First-principles data

In3AgAs2S2 in P-4m2, No. 115, temperature: 600 K; r²SCAN+rVV10; cubic forces at classical thermal displacements percent of harmonic: 29; four phonon percent of heat carrying phonons scattering: 47; tunnelling percent of conductivity: 19
ScKSeS in R3m, No. 160, temperature: 300 K; r2SCAN; cubic forces at classical thermal displacements percent of harmonic: 19; four phonon percent of heat carrying phonons scattering: 8; tunnelling percent of conductivity: 2